Simulation summary

ZnSiN2 (space group No. 156), under biaxial strain of +1% in the (11-20) plane
functional: PBE
ε_⊥ (normal to the (11-20) plane): -0.590 %